Calculated properties

crystal; space group; system; theory; remark; result; observed
TaMo; Cmmm; -; PW91; -; density of states within about 0.4 eV of the Fermi level 0.736 states/eV per atom; -
HfMoSi; Pnma; -; PBEsol; -; volume 16.2 Å³ per atom; -
PtPdSi; I-4m2; neutral silicon-on-palladium antisite, 24-atom cell, from the pure elements; WC; doubtful: it includes the strain energy of another functional's geometry; formation energy 1.79 eV; -
Bi2Sb4Se6Te3; C2/m; -; r2SCAN+D3(BJ); -; hole mass (harmonic mean over directions) 0.123 m_e; -
In5GaTeSe5; -; sheet; SevenNet-0 (machine-learned potential); -; formation energy -0.51 eV per atom; -
Al2NP(10-10) surface; R-3m; 4.6 Å film; PBE+D3(BJ); doubtful: the k-mesh, or the interpolation on it, may be too coarse; density of states within about 0.2 eV of the Fermi level 0.311 states/eV per atom; -
alpha-SnSe; -; sheet, 4 layers; rev-vdW-DF2; -; "mean distance to the nearest neighbour 2.764 Å; height between the outermost atoms 20.42 Å; mean spacing of the layers 5.828 Å"; -
Sn3Ge5; R3; silicon-on-germanium substitution (next to 4 Ge), 1 in 20; PBE+rVV10L; doubtful: it includes the strain energy of another functional's geometry; substitution energy 0.16 eV; -
SiC; P3m1; antimony-on-silicon substitution (site 2 of 5), 1 in 20; PBE; -; "theoretical widest gap near the Fermi level 1.727 eV; theoretical gap between filled and empty levels 0.000 eV"; "undoped SiC (3C): band gap = 2.3 eV (indirect; same value listed for 0 K and room temperature)"
hP12-WB2; P63/mmc; neutral W vacancy, 48-atom cell, B-rich; revTPSS; doubtful: it includes the strain energy of another functional's geometry; formation energy 1.60 eV; -
HfRuB; P-62m; -; SevenNet-0 (machine-learned potential); doubtful: it relaxed to a cell whose proportions differ from the given one's by over 8%; volume 13.1 Å³ per atom; -
löllingite-type RuAs2(010) surface; -; 9.3 Å film; PBE; -; theoretical band gap 0.00 eV; bulk RuAs2 (Pnnm): optical gap = 0.8 eV (powder, 295 K, approximate, diffuse reflectance)